DFT results

At the ωB97M-V//ωB97X-D3(BJ) level, gaseous Mo(CO)2⁺ (sextet, cation of: dicarbonylmolybdenum) (remark: the doublet is spin-contaminated, so the true gap may differ much) shows a sextet-to-doublet electronic energy change of 0.65 eV.
At the ωB97M-V//ωB97X-D3(BJ) level, gaseous MoCl2(PMe3)⁻ (sextet, anion of: dichloro(trimethylphosphine)molybdenum) (remark: the doublet is spin-contaminated, so the true gap may differ much; a ground state's spin is unsure) shows a sextet-to-doublet electronic energy change of 0.41 eV.
At the r²SCAN-D4//ωB97X-D3(BJ) level, gaseous MoMe(CO) (name: carbonyl(methyl)molybdenum) (remark: the doublet is spin-contaminated, so the true gap may differ much) shows a sextet-to-doublet electronic energy change of 0.48 eV.
According to PBE0-D3(BJ)//ωB97X-D3(BJ), gaseous MoF(OH)⁻ (sextet, anion of: fluoro(hydroxo)molybdenum) (remark: the doublet is spin-contaminated, so the true gap may differ much; a ground state's spin is unsure) has a sextet-to-doublet electronic energy change of 0.71 eV.
According to PBE0-D3(BJ)//ωB97X-D3(BJ), gaseous Mo(CO)(PMe3)⁺ (sextet, cation of: carbonyl(trimethylphosphine)molybdenum) (remark: the doublet is spin-contaminated, so the true gap may differ much) has a sextet-to-doublet electronic energy change of 0.64 eV.
At the PBE0-D3(BJ)//ωB97X-D3(BJ) level, gaseous Cr(CO)3⁻ (sextet, anion of: tricarbonylchromium) (remark: a ground state's spin is unsure) shows a sextet-to-doublet electronic energy change of 0.26 eV.
According to PBE0-D3(BJ)//ωB97X-D3(BJ), gaseous Mo(C2H4)(CO)⁺ (sextet, cation of: carbonyl(ethylene)molybdenum) (remark: the doublet is spin-contaminated, so the true gap may differ much; a ground state's spin is unsure) has a sextet-to-doublet electronic energy change of 0.46 eV.
According to r²SCAN-D4//ωB97X-D3(BJ), gaseous Mo(EtCp) (name: (ethylcyclopentadienyl)molybdenum) has a sextet-to-doublet electronic energy change of 0.43 eV and an electronic energy difference E(quartet) − E(sextet) of 0.26 eV.
At the B2GP-PLYP-D3(BJ)//ωB97X-D3(BJ) level, gaseous ReMe⁺ (sextet, cation of: methylrhenium) shows a sextet-to-doublet electronic energy change of 0.19 eV.
According to B2GP-PLYP-D3(BJ)//ωB97X-D3(BJ), gaseous Mo(MeCp) (name: (methylcyclopentadienyl)molybdenum) has a sextet-to-doublet electronic energy change of 0.09 eV and an electronic energy difference E(quartet) − E(sextet) of 0.08 eV.
At the B2GP-PLYP-D3(BJ)//ωB97X-D3(BJ) level, gaseous OsI2⁺ (sextet, cation of: osmium diiodide) (remark: the doublet is spin-contaminated, so the true gap may differ much) shows a sextet-to-doublet electronic energy change of 0.60 eV.
At the ωB97M-V//ωB97X-D3(BJ) level, gaseous MoF2⁻ (sextet, anion of: molybdenum difluoride) (remark: the doublet is spin-contaminated, so the true gap may differ much; a ground state's spin is unsure) shows a sextet-to-doublet electronic energy change of 0.53 eV.